BaTiAs2O8 in #147, (0001)-plane biaxial strain: +4.5%, cell clamped out of plane / ωB97X / theoretical smallest valence-to-conduction band gap at the same k-point: 9.552 eV
Hf5C4O in R-3m, on the lattice of Ti5C4O / SOGGA / theoretical VBM–CBM gap: 0.0 eV
Fe5PdNi6 in #71 / WC (remark: doubtful: it includes the strain energy of another functional's geometry) / formation energy per atom: -0.1 eV atom⁻¹
PbSrPBr in #160 / rev-vdW-DF2 / volume per atom: 31 A^3/atom
pyrite-type palladium(II) fluoride / optB88-vdW+SOC / theoretical VBM–CBM gap: 0.0 eV
Mo3Ni5 in #25 / r²SCAN / volume per atom: 12 A^3/atom
BiCrCl6 in #5, in the BiCrBr6 lattice / rVV10 (remark: doubtful) / hole effective mass (harmonic mean over directions): 5.751 m_e
MgHg2F6 in #162 / CHGNet 0.3.0 (machine-learned potential) (remark: without LO-TO splitting) / highest phonon wavenumber at q = 0 (without LO–TO splitting): 414 cm⁻¹
V5Pd in #12, -0.75% biaxial strain parallel to (001) / r²SCAN / longest Pd–X distance (X = first-shell neighbor): 3.020 Å / out-of-plane strain ε_⊥ for the (001) orientation: 0.712 %
Mo2Al3 in I4/mmm / PBEsol (remark: doubtful) / density of states N(E) averaged over approximately E_F ± 0.2 eV: 0.525 states/eV per atom
Ca2Ir3Si in #166 / r²SCAN / volume per atom: 17 A^3/atom
InGaPSb in R3m, -3% uniaxial strain along [11-20] / PBEsol / volume per atom: 27 A^3/atom
Cu4Al2InBS8 in C2, +1% biaxial strain in the (001) plane, other dimensions held / r²SCAN / hole effective mass (harmonic mean over directions): 0.927 m_e / ΔE vs. the undeformed cell: 2.081 meV per atom / mean biaxial stress (tension positive): 1.994 GPa
Sc5CoGa4 in P4/mmm, -2% biaxial strain in the (001) plane / PBEsol (remark: doubtful) / ΔE vs. the undeformed cell: 2.889 meV per atom
Be2Zn3S5 in #160 / HSE06 / theoretical smallest valence-to-conduction band gap at the same k-point: 4.049 eV / hole effective mass (harmonic mean over directions): 0.498 m_e
AuNCO in #6 / optB88-vdW (remark: doubtful) / hole effective mass (harmonic mean over directions): 2.316 m_e